First-principles data

According to PBEsol, orthorhombic hafnium titanium silicide HfTiSi (space group Pnma) (remark: without LO-TO splitting) has a highest optical phonon frequency at Γ of 396 cm-1. At the rMS-RPBEl level, a neutral In vacancy (site 2 of 2) in rhombohedral scandium indium oxide ScInO₃ (space group R3) (40-atom cell) shows a cell spin magnetic moment of 3.001 μ_B and a largest single-site spin moment (m_max) of 0.650 μ_B.